Computed values

| Crystal | Symmetry | Case | measured | Method | Result |
|---|---|---|---|---|---|
| tetragonal LaPaB8 | No. 136 | - | - | r2SCAN meta-GGA | density 7.14 g/cm³; energy above competing phases 40 meV/atom; cohesive energy 6.59 eV/atom; states at Fermi level 0.35 per eV per atom |
| trigonal Ba2Ru | No. 164 | - | - | optB86b-vdW | density 5.58 g/cm³; energy above competing phases 531 meV/atom; states at Fermi level 1.57 per eV per atom |
| triclinic Gd2Ni2O5 | No. 2 | - | - | r²SCAN+U | density 7.51 g/cm³; energy above competing phases 100 meV/atom |
| CsCl-type VRu | - | non-spin-polarized | - | r2SCAN meta-GGA | density 9.48 g/cm³; cohesive energy 5.76 eV/atom; states at Fermi level 1.482 per eV per atom |
| HfGe2N4 | P-3m1 | - | - | r2SCAN meta-GGA | density 7.43 g/cm³; cohesive energy 5.42 eV/atom |
| MgGa2GeO6 | P-1 | - | - | r2SCAN meta-GGA | density 5.25 g/cm³; energy above competing phases 22 meV/atom; cohesive energy 5.03 eV/atom |
| hexagonal Fe2Co12P7 | No. 174 | - | - | r2SCAN meta-GGA | density 7.48 g/cm³; energy above competing phases 56 meV/atom; cohesive energy 4.67 eV/atom; states at Fermi level 0.29 per eV per atom |
| tetragonal CoSn2Bi3 | No. 100 | non-spin-polarized | - | r²SCAN+rVV10 | density 9.84 g/cm³; cohesive energy 3.13 eV/atom; states at Fermi level 0.551 per eV per atom |
| tetragonal GeSi2O2 | No. 132 | - | - | r2SCAN meta-GGA | density 3.02 g/cm³; energy above competing phases 303 meV/atom; cohesive energy 5.29 eV/atom |
| In2SnO2 | I4/mmm | - | - | r²SCAN+rVV10 | density 6.86 g/cm³; energy above competing phases 334 meV/atom; cohesive energy 3.83 eV/atom; states at Fermi level 0.36 per eV per atom |
| tetragonal Tb2FeNiC2 | No. 132 | - | - | r2SCAN meta-GGA | density 8.13 g/cm³ |
| tetragonal Pt2MnAl | No. 139 | - | - | r2SCAN meta-GGA | density 13.51 g/cm³; energy above competing phases 28 meV/atom; cohesive energy 5.45 eV/atom; states at Fermi level 0.26 per eV per atom |
| monoclinic VSbO4Se | No. 4 | - | - | r²SCAN+U+rVV10 | density 5.42 g/cm³; energy above competing phases 53 meV/atom |
| MgNiFeSnSe4 | Pm | - | - | r²SCAN+rVV10 | density 5.47 g/cm³; energy above competing phases 81 meV/atom; cohesive energy 3.83 eV/atom; states at Fermi level 0.43 per eV per atom |
| monoclinic TiNbAs2 | No. 11 | - | - | r2SCAN meta-GGA | density 6.73 g/cm³; energy above competing phases 69 meV/atom; cohesive energy 5.07 eV/atom; states at Fermi level 0.34 per eV per atom |
| cubic RhBi4 | No. 230 | - | density = 11.24 g/cm³ (α, pycnometric) | r²SCAN+rVV10 | density 11.05 g/cm³; energy above competing phases 5 meV/atom; cohesive energy 3.34 eV/atom; states at Fermi level 0.27 per eV per atom |